| Crystal | Space group | Case | Theory | Work function φ [eV] |
|---|---|---|---|---|
| Ag1 In3 Sc4(104) surface | P4/mmm, tetragonal | - | DFT (r2SCAN) | 3.95 |
| Ag1 Ga2 Sc3(01-13) surface | P-3m1, trigonal | - | DFT (r2SCAN) | 3.83 |
| B2 FeSi(211) surface | - | spin polarisation off | DFT (r2SCAN) | 4.85 |
| Nb2IrAl3 | P63/mmc | (11-20) surface | DFT (r2SCAN) | 3.99 |
| B2 Ir1(110) surface | C2/m, monoclinic | - | DFT (r2SCAN) | 4.52 |
| Sc2NbB6 | P6/mmm | (30-32) surface | DFT (r2SCAN) | 3.89 |
| Sc4N | C2/c | (001) surface | r²SCAN+rVV10 | 3.31 |
| Bi2 K3(10-1) surface | C2/c, monoclinic | - | r²SCAN+rVV10 | 3.45 |
| monoclinic BaBiO3 | C2/m | (100) surface | DFT (r2SCAN) | 3.04 |
| Au1 Be2 Rh1(110) surface | Fm-3m, cubic | - | DFT (r2SCAN) | 5.27 |
| YPdCd2 | Cmcm | (113) surface | DFT (r2SCAN) | 4.00 |
| B2 Nb1 Ta2(310) surface | P4/mbm, tetragonal | - | DFT (r2SCAN) | 4.20 |
| OsPdSb6 | C2/m | (100) surface | r²SCAN+rVV10 | 4.61 |
| N4 Ti5(001) surface | I4/m, tetragonal | - | DFT (r2SCAN) | 2.92 |
| Hf1 Mo1 P1(10-10) surface | P-62m, hexagonal | - | DFT (r2SCAN) | 3.89 |
| Ac1 Ca1 In1(10-10) surface | P6<sub>3</sub>/mmc, hexagonal | - | DFT (r2SCAN) | 3.12 |